formula; space group; case; theory; result; measured
CdMn3Te4; P-3m1; -; DFT-PBE; "a 4.167 angstrom; unit-cell edge length c 13.26 angstrom; crystal density 6.558 g/cm3; average nearest-neighbor distance 2.902 angstrom; minimum first-shell coordination distance d_min of Te 2.877 angstrom; distance from tellurium to the furthest atom in its first coordination sphere 3.043 angstrom"; -
AgCuAl; P3m1; under an applied pressure of 9 GPa; DFT-r2SCAN; "a 2.753 angstrom; unit-cell edge length c 6.315 angstrom; crystal density 7.949 g/cm3; average nearest-neighbor distance 2.558 angstrom"; -
NbWS3Se; -; atomically thin sheet; DFT-PBEsol; "a 3.261 angstrom; unit-cell edge length b 5.655 angstrom; average nearest-neighbor distance 2.432 angstrom; distance between the outermost atomic planes 3.268 angstrom"; -
trigonal tellurium; -; -0.75% isotropic strain within the (11-20) plane; PBE+D3(BJ); "a 4.288 angstrom; unit-cell edge length c 5.916 angstrom; crystal density 6.703 g/cm3; average nearest-neighbor distance 2.929 angstrom; minimum first-shell coordination distance d_min of Te 2.929 angstrom; distance from tellurium to the furthest atom in its first coordination sphere 2.931 angstrom"; "unstrained Te (hexagonal A8, P3121): a = 4.457, c = 5.926 Å; unstrained Te (hexagonal chains, P3121): density 6.25 g/cm³ (298 K)"
LiNbO2; P63/mmc; at 4.5 GPa; DFT-r2SCAN; "a 2.885 angstrom; unit-cell edge length c 10.29 angstrom; crystal density 5.904 g/cm3; average nearest-neighbor distance 2.094 angstrom; minimum first-shell coordination distance d_min of Li 2.083 angstrom; distance from lithium to the furthest atom in its first coordination sphere 2.083 angstrom"; LiNbO2 (hexagonal, P63/mmc) at ambient pressure: a = 2.906, c = 10.447 Å (X-ray powder diffraction)
Ba2ZrVS6; P-3m1; -; DFT-PBE; "a 6.866 angstrom; unit-cell edge length c 5.912 angstrom; crystal density 4.191 g/cm3; average nearest-neighbor distance 2.611 angstrom; minimum first-shell coordination distance d_min of S 2.410 angstrom; distance from sulfur to the furthest atom in its first coordination sphere 2.542 angstrom"; -
GeSSe; P3m1; +1% uniaxial strain along [11-20]; PBE+D3(BJ); "a 3.500 angstrom; unit-cell edge length c 11.71 angstrom; crystal density 4.877 g/cm3; average nearest-neighbor distance 2.488 angstrom; minimum first-shell coordination distance d_min of S 2.433 angstrom; distance from sulfur to the furthest atom in its first coordination sphere 2.457 angstrom"; unstrained GeSSe (β): density 3.6 g/cm³ (after shock compression)
Hf2NbN3; P-3m1; uniaxial strain ε = +4.5% along [0001]; DFT-PBEsol; "a 3.111 angstrom; unit-cell edge length c 8.037 angstrom; crystal density 12.12 g/cm3; average nearest-neighbor distance 2.228 angstrom; minimum first-shell coordination distance d_min of Nb 2.249 angstrom; distance from niobium to the furthest atom in its first coordination sphere 2.249 angstrom"; -
CdHgSe2; P-4m2; -1% biaxial strain in the (001) plane; DFT-PBEsol; "a 4.289 angstrom; unit-cell edge length c 6.193 angstrom; crystal density 6.864 g/cm3; average nearest-neighbor distance 2.640 angstrom; minimum first-shell coordination distance d_min of Cd 2.635 angstrom; distance from cadmium to the furthest atom in its first coordination sphere 2.635 angstrom"; -
ordered Al0.75In1.25O3; P1; -; DFT-PBE; "a 5.224 angstrom; unit-cell edge length b 5.386 angstrom; unit-cell edge length c 7.747 angstrom; crystal density 6.454 g/cm3; average nearest-neighbor distance 1.978 angstrom"; -
Eu2LaPd4Zn4; Immm; -; PBE+U; "a 4.321 angstrom; unit-cell edge length b 7.363 angstrom; unit-cell edge length c 14.45 angstrom"; -
Sn2GeSe6; C2/m; +1.2% isotropic strain within the (001) plane; PBE+D3(BJ); "a 13.83 angstrom; unit-cell edge length b 3.812 angstrom; unit-cell edge length c 8.805 angstrom; crystal density 5.790 g/cm3; average nearest-neighbor distance 2.649 angstrom; minimum first-shell coordination distance d_min of Ge 2.580 angstrom"; -
Sb2Ni4O9; P21; -; PBE+U; "a 6.102 angstrom; unit-cell edge length b 8.328 angstrom; unit-cell edge length c 7.928 angstrom; β angle of the conventional unit cell 91.40 °"; -
Sm3Fe2Ge7; Cmmm; -; DFT-PBE; "a 4.255 angstrom; unit-cell edge length b 25.33 angstrom; unit-cell edge length c 4.276 angstrom"; -
Mn2CoPd; P4/mmm; uniaxial strain ε = +1% along [001]; DFT-PBEsol; "a 2.913 angstrom; unit-cell edge length c 6.063 angstrom; crystal density 8.884 g/cm3; average nearest-neighbor distance 2.520 angstrom; minimum first-shell coordination distance d_min of Co 2.480 angstrom; distance from cobalt to the furthest atom in its first coordination sphere 2.480 angstrom"; -
HfTi3Si2Ge2; Pm; under an applied pressure of 6 GPa; DFT-PBEsol; "a 5.037 angstrom; unit-cell edge length b 3.654 angstrom; unit-cell edge length c 6.549 angstrom; crystal density 7.212 g/cm3; average nearest-neighbor distance 2.503 angstrom; minimum first-shell coordination distance d_min of Si 2.445 angstrom"; -